First-principles data

* Ca3MoO6 (P21/c), neutral Ca vacancy, site 4e at 0.23 0.06 0.74, Ca-rich: r²SCAN E_f 8.48 eV
* monoclinic LaTaO4 (P21/c), (100) surface, ending in O over LaO, from the bulk band edges: r²SCAN ionization energy 6.23 eV